When AlCsSbH (R3m, rhombohedral) is calculated with DFT (PBEsol), the formation energy is -0.4 eV atom⁻¹.
When Ga₂InRu₆Nb₃ (Immm, orthorhombic) is calculated with r2SCAN+SOC, the formation energy is -0.5 eV atom⁻¹.
When ZrZn₆O₈ (Fm3̄m, cubic) is calculated with PBEsol+U, the V/N is 11 A^3/atom.
We ran PET-MAD-S 1.6 (machine-learned potential) on Zn₈S₅Te₃ (P3m1, trigonal) and found that its formation energy is -0.8 eV atom⁻¹.